Calculations on gaseous ReO3(NH2)⁻ (doublet, anion of: amidotrioxorhenium) with ωB97X-D3(BJ) yield a largest O-Re-O angle of 116 degrees.